{"formula": "ordered GeAl0.5Ga1.5O4", "sg": "#1", "xc": "DFT-PBEsol", "remark": "doubtful", "m_e* [m_0]": 1.60}